## tetragonal Ta3Nb4 [#139], ε_biax = +0.75% in the (110) plane
PET-OMat-S (machine-learned potential) results
average volume per atom: 18.3 Å^3/atom

## rhombohedral In2Au3Sb5 [#160]
r²SCAN results
average volume per atom: 31.3 Å^3/atom

## trigonal TiTaGaC [#164], ε_biax = -1.5% in the (0001) plane
r2SCAN+SOC results
average volume per atom: 13.6 Å^3/atom

## YMoN3 [Ama2]
SCAN+rVV10 results
average volume per atom: 14.5 Å^3/atom